Calculated properties

We ran r²SCAN on ordered InTe0.5S0.5 (R3m, No. 160) and found that its E_form is -0.44 eV/atom. We ran GGA-PBEsol on ThSrF6 (Fm-3m, No. 225) (remark: without LO-TO splitting) and found that its top zone-centre optical mode is 558 1/cm. We ran PET-MAD-S 1.6 (machine-learned potential) on Mg7Se2Te5 (R3m, No. 160) and found that its lowest ω_opt(Γ) (< 0 if imaginary) is 20.94 1/cm. When Zn4PbSSe4 (R3m, No. 160) is calculated with evGW0@PBEsol, the calculated smallest direct gap is 1.639 eV. When PdInSn (P63mc) is calculated with PET-OMat-S (machine-learned potential), the bulk modulus is 62 GPa. We ran r²SCAN on SnTaTiSe6 (P3m1, No. 156) and found that its calculated VBM–CBM gap is 0.00 eV. We ran PET-MAD-S 1.6 (machine-learned potential) on HgCaCl2 (R-3m, No. 166) and found that its isotropic shear modulus μ (Hill approximation) is 3.72 GPa, its Hill-averaged Young's modulus is 9.31 GPa, its c11 is 27.56 GPa, its c12 is 5.65 GPa, its c13 is 1.59 GPa and its c33 is 4.29 GPa. We ran HSE06+D3(BJ) on ZnGa2SiO6 (P-3m1) (on the lattice of ZnGa2GeO6) and found that its calculated smallest direct gap is 2.001 eV.